Within DFT-PBEsol, diffusion of the pair of substitutional Cl and a vacancy on Al sites in bulk CsCl-type NiAl (remark: not checked against measurements) is found to have a migration energy of 1.92 eV. Cd hopping between interstitial positions in orthorhombic zirconium disilicide (Cmcm, No. 63) (axes c < a < b) was studied in PBEsol on r2SCAN geometries (remark: not checked against measurements), where its migration barrier E$_{m}$ (∥ [001]) equals 1.09 eV, its in-plane migration barrier, (010) plane equals 1.11 eV, its upper limit on the migration energy for diffusion in all three dimensions equals 3.38 eV and its formation energy of the highest transition state for Cd migration, referenced to bulk Cd equals 4.82 eV. Vacancy-assisted Re migration in cubic ruthenium aluminide (Pm-3m, No. 221) (starting from Re on Ru's site and a vacancy of Ru, whose lowest pair has Re moved to Al's site) was studied in optB86b-vdW on r2SCAN geometries (remark: not checked against measurements; an upper bound; activation energies built on it missed their lab check), where its barrier to long-range 3D migration equals 2.17 eV and its highest saddle-point energy for solute jumps, relative to the most stable solute–vacancy pair equals 2.08 eV. Within optB86b-vdW on r2SCAN geometries, vacancy-assisted Na migration in cubic ScAl (Pm-3m, No. 221) (on Sc's site, paired with a vacancy of Sc) (remark: not checked against measurements; the whole cell distorts, so it may depend on the cell's size; an upper bound; activation energies built on it missed their lab check) is found to have a barrier to long-range 3D migration of 1.64 eV and a highest saddle-point energy for solute jumps, relative to the most stable solute–vacancy pair of 1.08 eV. Vacancy-assisted Sc migration in hexagonal tantalum nitride (P-6m2, No. 187) (on Ta's site, paired with a vacancy of Ta) was studied in DFT-r2SCAN (remark: not checked against measurements; activation energies built on it missed their lab check), where its in-plane migration barrier, (001) plane equals 3.94 eV, its upper limit on the migration energy for diffusion in all three dimensions equals 4.33 eV and its highest saddle-point energy for solute jumps, relative to the most stable solute–vacancy pair equals 2.08 eV. Vacancy-assisted Os migration in orthorhombic molybdenum mononitride (Pnma, No. 62) (on Mo's site, paired with a vacancy of Mo, axes b < c < a) was studied in PBEsol on r2SCAN geometries (remark: not checked against measurements; the perfect host can distort, which makes this less sure; activation energies built on it missed their lab check), where its migration barrier E$_{m}$ (∥ [100]) equals 3.31 eV, its upper limit on the migration energy for diffusion in all three dimensions equals 3.31 eV and its highest saddle-point energy for solute jumps, relative to the most stable solute–vacancy pair equals 1.77 eV. Au hopping between interstitial positions in zinc oxide (path: the lowest for long-range travel, charge +1) was studied in DFT-r2SCAN (remark: not checked against measurements), where its migration barrier equals 1.04 eV. diffusion of the pair of substitutional Cl and a vacancy on Si sites in bulk MnP-type NiSi was studied in DFT-PBEsol (remark: not checked against measurements), where its migration energy equals 1.47 eV. Within DFT-PBEsol, Ge hopping between interstitial positions in monoclinic zirconium dioxide (path: the lowest for long-range travel within one plane, charge 0) (remark: not checked against measurements) is found to have a migration barrier of 2.76 eV. Within RPBE on r2SCAN geometries, Ti migration by the vacancy mechanism in Al (Fm-3m) (on Al's site, paired with a vacancy of Al) (remark: not checked against measurements) is found to have a barrier to long-range 3D migration of 1.45 eV, a highest saddle-point energy for solute jumps, relative to the most stable solute–vacancy pair of 1.45 eV and a solute–vacancy binding energy (positive = attractive) of 0.06 eV. diffusion of the pair of substitutional W and a vacancy on Si sites along the (211) twin boundary in C11b MoSi2 was studied in DFT-PBEsol (remark: not checked against measurements), where its ΔE$_{m}$ ([1-20]) equals 3.05 eV, its ΔE$_{m}$ ([21-5]) equals 3.53 eV and its lowest activation energy for migration along the boundary minus that in the bulk equals 1.93 eV. Vacancy-assisted Nb migration in orthorhombic dinickel silicide (Pnma, No. 62) (on Ni's site, paired with a vacancy of Ni, axes b < a < c) was studied in RPBE on r2SCAN geometries (remark: not checked against measurements; activation energies built on it missed their lab check), where its migration barrier E$_{m}$ (∥ [010]) equals 1.63 eV, its upper limit on the migration energy for diffusion in all three dimensions equals 1.99 eV and its highest saddle-point energy for solute jumps, relative to the most stable solute–vacancy pair equals 1.23 eV.